Calculated properties

| formula | functional | remark | segregation energy referenced to the solute's lowest-energy site in bulk Rh (negative values favor segregation) [eV] |
|---|---|---|---|
| N diffusion along the Σ9 (221)[1-10] symmetric tilt grain boundary in fcc Rh | r2SCAN meta-GGA | this method missed its lab check | -1.09 |